First-principles data

Q: What does PBEsol on HSE06 geometries give for Al on Hf's site next to interstitial Cu in monoclinic HfO2 (P21/c) (charge -1, spin 1/2, about C1 symmetry, nucleus: Hf with 7 O at 2.04 to 2.27 Å, 4.53 Å from the atom with the most spin) (remark: this charge is never the stable one)?
A: The net spin within the atom's Voronoi cell is 0.019 electrons.